Task: estimate the r²SCAN result for TiRu<sub>3</sub>O<sub>8</sub> (No. 71).
Answer: heat of formation -1.66 eV per atom